Crystal, Space group, Functional, Calculated excess of the least direct gap over the band gap by DD-RSH-CAM [eV]
orthorhombic La3BiSe6, "Pnnm, No. 58", DD-RSH-CAM with spin-orbit coupling, 0.00